RPBE run on Hf at the Σ13 (510)[001] STGB in bcc Mo, one solute atom per 0.76 nm² (remark: the same calculation in r2SCAN missed its lab check) finished: energy change on moving the solute from a substitutional site in bulk Mo to the most stable segregation site = -1.04 eV